| formula | case | functional | remark | result |
|---|---|---|---|---|
| amorphous mixed oxide of indium, gallium and zinc in the atomic proportions 1:1:2 | Zn atom (with a share of the trapped electrons; neighbours O at 1.96, 1.96 and 2.19 Å; nearest metal Ga at 2.51 Å; 1.58 Å from the defect) at an O vacancy holding one H (charge -1; as H on metal; the missing O was bonded to 1 Ga and 2 Zn; nearest metals Zn at 1.6 Å, Ga at 1.7 Å, Zn at 2.1 Å, Zn at 3.2 Å and Ga at 3.3 Å) | r2SCAN ΔSCF | not checked against measurements; a learned potential made the glass; it may ionize in a larger cell; metals trap two of the electrons, and in HSE06 such forms are almost never as stable as charge +1; without the cell's charged background, about 0.2 eV higher per unit of positive charge | Zn 2p core-level binding energy shift relative to the Zn average in the defect-free film -0.43 eV |
| amorphous In-Zn oxide (In:Zn = 1:3) | Zn atom (with a share of the trapped electrons; neighbours O at 1.94, 2.02 and 2.04 Å; nearest metal Zn at 2.69 Å; 1.44 Å from the defect) at an O vacancy with one H 3.0 Å away (charge -1; as H on metal; the missing O was bonded to 1 In and 3 Zn; the metals nearest to the vacant site are Zn at 1.4 Å, Zn at 1.5 Å, In at 2.1 Å, Zn at 2.5 Å and Zn at 3.2 Å) | r2SCAN ΔSCF | not checked against measurements; a learned potential made the glass; it may ionize in a larger cell; metals trap two of the electrons, and in HSE06 such forms are almost never as stable as charge +1; without the cell's charged background, about 0.2 eV higher per unit of positive charge | Zn 2p core-level binding energy shift relative to the Zn average in the defect-free film -0.01 eV |
| amorphous mixed oxide of indium, gallium and zinc in the atomic proportions 2:1:3 | Zn atom (neighbours O at 1.94, 1.97 and 2.03 Å; H at 1.67 Å; nearest metal Zn at 2.91 Å; 1.67 Å from the defect) at interstitial H (charge -1; as H on metal; nearest metals Zn at 1.7 Å, Ga at 1.8 Å, In at 2.6 Å, Ga at 3.0 Å and Zn at 3.0 Å) | r2SCAN ΔSCF | not checked against measurements; a learned potential made the glass; usually not the lowest form at this charge; without the cell's charged background, about 0.2 eV higher per unit of positive charge | Zn 2p core-level binding energy shift relative to the Zn average in the defect-free film -0.03 eV |
| amorphous ternary oxide containing indium and zinc in a mole ratio of 1 to 5 | nearest metal to an H on metal at an O vacancy holding one H (charge -1; with two electrons trapped on metals) | LAK ΔSCF on r2SCAN geometries | not checked against measurements; a learned potential made the glass; without the cell's charged background, about 0.2 eV higher per unit of positive charge; most sites may ionize in a larger cell; some sites include a lasting rearrangement of the glass; most sites are probably less stable than at charge +1 | Zn 2p ⟨ΔEb⟩ over 16 Zn sites (zero at the mean Zn binding energy of the film without defects) 0.17 eV; Zn 2p binding energy minus its mean value in the defect-free film (minimum over 16 Zn sites) -0.28 eV; highest Zn 2p core-level shift among 16 Zn sites, relative to the mean Zn 2p binding energy of the defect-free film 0.67 eV |
| amorphous mixed oxide of indium, gallium and zinc in the atomic proportions 1:1:4 | Zn atom (neighbours O at 1.92, 1.93, 1.99 and 2.11 Å; nearest metal Zn at 2.91 Å; 2.34 Å from the defect) at interstitial H (charge +1; as a hydroxyl; nearest metals Zn at 2.3 Å, Ga at 2.6 Å, Ga at 2.7 Å, In at 2.9 Å and Zn at 2.9 Å) | HSE06 ΔSCF on r2SCAN geometries | not checked against measurements; a learned potential made the glass; without the cell's charged background, about 0.2 eV higher per unit of positive charge | Zn 2p core-level binding energy shift relative to the Zn average in the defect-free film -0.02 eV |
| amorphous ternary oxide containing indium and zinc in a mole ratio of 1 to 1 | Zn atom (neighbours O at 2.00, 2.02, 2.04 and 2.08 Å; nearest metal Zn at 2.76 Å), defect-free, quenched sample 6 | r2SCAN ΔSCF | not checked against measurements; a learned potential made the glass | Zn 2p core-level binding energy shift relative to the Zn average in the defect-free film 0.42 eV |
| amorphous mixed oxide of indium, gallium and zinc in the atomic proportions 1:2:1 | Zn atom (with a share of the trapped electrons; neighbours O at 2.06 and 2.06 Å; nearest metal Ga at 2.95 Å; 4.62 Å from the defect) at an O vacancy holding one H (charge -1; as H on metal; the missing O was bonded to 2 In, 1 Ga and 1 Zn; nearest metals Zn at 1.9 Å, In at 2.3 Å, In at 2.3 Å, Ga at 2.5 Å and In at 3.4 Å) | LAK ΔSCF on r2SCAN geometries | not checked against measurements; a learned potential made the glass; it may ionize in a larger cell; metals trap two of the electrons, and in HSE06 such forms are almost never as stable as charge +1; without the cell's charged background, about 0.2 eV higher per unit of positive charge | Zn 2p core-level binding energy shift relative to the Zn average in the defect-free film -0.23 eV |